First-principles data

crystal; case; method; remark; ⁷¹Ga C_Q [MHz]
amorphous 3:2:1 indium-gallium-zinc oxide; "Ga atom (bonded to 5 O; 4.00 Å from the defect) at an O vacancy (charge 0; the missing O was bonded to 1 In, 1 Ga and 1 Zn; nearest metals Zn at 2.1 Å, In at 2.3 Å, Ga at 2.5 Å, Ga at 2.6 Å and Zn at 3.2 Å)"; HSE06 on r2SCAN geometries; "such values missed their lab check; a learned potential made the glass; the sign means little, as η is near 1"; -15.6
a-GaZnO (Ga:Zn = 2:1); "Ga atom (bonded to 4 O; 3.16 Å from the defect) at interstitial H (charge -1; as a hydroxyl; nearest metals Ga at 2.4 Å, Ga at 2.6 Å, Ga at 2.8 Å, Ga at 2.9 Å and Ga at 3.1 Å)"; HSE06 on r2SCAN geometries; "such values missed their lab check; a learned potential made the glass; metals trap two of the electrons"; 18.6
a-InGaO (In:Ga = 3:1); "Ga atom (bonded to 5 O; 3.44 Å from the defect) at interstitial H (charge -1; as a hydroxyl; nearest metals Ga at 2.3 Å, Ga at 2.4 Å, In at 2.8 Å, In at 3.0 Å and In at 3.1 Å)"; HSE06 on r2SCAN geometries; "such values missed their lab check; a learned potential made the glass; it may ionize in a larger cell; metals trap two of the electrons, and in HSE06 such forms are almost never as stable as charge +1"; 11.7
amorphous In-Ga oxide (In:Ga = 2:1); Ga atom (bonded to 4 O at 1.81 to 1.83 Å), defect-free, quenched sample 3; HSE06 on r2SCAN geometries; "such values missed their lab check; a learned potential made the glass"; 18.5